DFT results

formula & space group & case & functional & remark & top optical phonon [cm-1] \\
\hline
I₅In₄Tl & R-3m, no. 166 & - & PET-OMat-S (machine-learned potential) & without LO-TO splitting & 89 \\
CuHg2AlSe4 & Cm & - & PET-OMAD-S (machine-learned potential) & without LO-TO splitting & 343 \\
Cd3NbAu4 & P4/mmm & - & HISS & without LO-TO splitting & 188 \\
AsBi₂Ga₃ & P4/mmm, no. 123 & - & PET-OMAD-S (machine-learned potential) & without LO-TO splitting & 129 \\
CuGaSnSe4 & Imma & - & PET-OMat-S (machine-learned potential) & without LO-TO splitting & 214 \\
Fe₅In & P-3m1, no. 164 & - & PET-OMat-S (machine-learned potential) & without LO-TO splitting & 280 \\
CoPdNi4 & Pm & - & PET-OMat-S (machine-learned potential) & without LO-TO splitting & 292 \\
FeMn₃Ni₁₂ & Im-3m, no. 229 & - & MACE-MPA-0 (machine-learned potential) & without LO-TO splitting & 269 \\
Ba4Ta2O9 & P63/m & +2.4% uniaxial strain along [1-100] & r2SCAN & without LO-TO splitting & 797 \\
CrNi₅P & P4/mmm, no. 123 & - & MACE-MPA-0 (machine-learned potential) & without LO-TO splitting & 372 \\
As₃Ga₂PSb₂ & F-43m, no. 216 & - & PET-OMAD-S (machine-learned potential) & without LO-TO splitting & 246 \\
AuCoGeMn & F-43m, no. 216 & - & MACE-MPA-0 (machine-learned potential) & without LO-TO splitting & 181 \\